Cu2Co2Cl6IBr in P1 by r2SCAN meta-GGA (remark: doubtful: it includes the strain energy of another functional's geometry) -> formation enthalpy -0.73 eV per atom
Cu8Sb in I4/mmm by PET-MAD-S 1.6 (machine-learned potential) -> formation enthalpy 0.07 eV per atom